Computed values

MnS5F in C2
functional: HSE06 hybrid DFT
remark: doubtful: it includes the strain energy of another functional's geometry
formation energy: -0.41 eV/atom

TmZnIn in No. 194
functional: DFT (PBEsol)
formation energy: -0.42 eV/atom

Fe4Co3MnB4 in No. 38
functional: rSCAN
remark: doubtful: it includes the strain energy of another functional's geometry
formation energy: -0.26 eV/atom

BiInO3 in Pnma
functional: SevenNet-l3i5 (machine-learned potential)
formation energy: -1.37 eV/atom

CrAl in Fd-3m
functional: HSE06 hybrid DFT
formation energy: -0.13 eV/atom

YCoIn in No. 12
functional: r2SCAN meta-GGA
formation energy: -0.28 eV/atom

MnCr2SnO6 in No. 146
functional: TPSS
remark: doubtful: it includes the strain energy of another functional's geometry
formation energy: -1.82 eV/atom

In2Al4As5P in No. 156
functional: r2SCAN meta-GGA
formation energy: -0.52 eV/atom